Calculated properties

At the r²SCAN+rVV10 level, the band of the Hf-O stretch of OH bonded to Hf (mixed with the motion of the slab's own bonds; the higher in wavenumber of 2 such; one mode per cell) at the reacting site after the step Hf-O-H* + SiH(NMe2)3 → Hf-O-SiH(NMe2)2* + HNMe2 (earlier: HfCl4 binds at O-H and loses Cl as HCl, then H2O replaces the grafted group's Cl with OH, releasing HCl (three times)) on α-cristobalite SiO2(101) with a single-silanol density of 4.9 nm⁻² (1.6 nm² cell) (remark: the product may have lower forms; less sure, as it couples to atoms that were held) shows a share of the named motion in the band of 70 %.

According to r²SCAN+rVV10, the band of the Hf-O stretch of OH bonded to two Hf (one mode per cell) at the reacting site before the step O-H* + O-HfCl3* → (O)2HfCl2* + HCl (earlier: HfCl4 binds at O-H and loses Cl as HCl) on amorphous HfO2 surface with 6.7 OH groups per nm² (1.2 nm² cell) (remark: one small patch, and a learned potential made the glass; less sure, as it couples to atoms that were held) has a share of the named motion in the band of 72 %.

At the r²SCAN+rVV10 level, the band of the Mo-Cl stretch of Cl bonded to Mo (mixed with the skeletal bend at Mo bonded to three Cl and two O; the higher in wavenumber of 2 such; 2 modes per cell) at the reacting site after the step O-MoCl4* + H2O → O-MoCl3(OH)* + HCl (earlier: MoCl5 binds at O-H and loses Cl as HCl) on hydroxylated α-Al2O3(0001), with 15.3 bridging OH per nm² (1.4 nm² cell) (remark: the product may have lower forms; less sure, as it couples to atoms that were held) shows a share of the named motion in the band of 61 %.

At the r²SCAN+rVV10 level, the band of the wag of NH2 bonded to Hf and Si (mixed with the twist of NH2 bonded to Hf and Si; the highest in wavenumber of 3 such; one mode per cell) at the reacting site before the step N-H* + N-HfCl3* → (N)2HfCl2* + HCl (earlier: HfCl4 binds at N-H and loses Cl as HCl) on β-Si3N4(0001) with NH2 and NH coverages of 6.0 and 6.0 nm⁻² (1.5 nm² cell) shows a share of the named motion in the band of 65 %.

According to r²SCAN+rVV10, the band of the skeletal bend at W bonded to five F and three Ru (mixed with the Ru-F stretch of F bonded to Ru and W; the higher in wavenumber of 2 such; one mode per cell) at the reacting site before the step WF5* → WF4* + F* (earlier: WF6 dissociates at its bond to F) on uncovered (0001) face of ruthenium (1.0 nm² cell) has a share of the named motion in the band of 46 %.